According to r²SCAN+rVV10, YAgCuTe3 (#11) has an average partial charge on silver by Bader partitioning of 0.26 e, an average partial charge on yttrium by Bader partitioning of 1.80 e, an average partial charge on copper by Bader partitioning of 0.06 e and an average partial charge on tellurium by Bader partitioning of -0.71 e.
According to r2SCAN, KIO3 (R3) has an average partial charge on potassium by Bader partitioning of 0.88 e, an average partial charge on iodine by Bader partitioning of 2.67 e and an average partial charge on oxygen by Bader partitioning of -1.18 e.
At the r²SCAN+rVV10 level, Ba3SnCl8 (#139) shows an average partial charge on barium by Bader partitioning of 1.62 e, an average partial charge on tin by Bader partitioning of 1.41 e and an average partial charge on chlorine by Bader partitioning of -0.78 e.
According to r2SCAN, LaPtF7 (#14) has an average partial charge on lanthanum by Bader partitioning of 2.44 e, an average partial charge on platinum by Bader partitioning of 2.10 e and an average partial charge on fluorine by Bader partitioning of -0.65 e.